Calculated properties

## H in Mo with 10 ppm Ti at 250 °C
PBE with harmonic transition-state theory and trapping results
log10 of the apparent D in m²/s: -8.219
log10 of the permeability in mol/(m s Pa^½): -14.41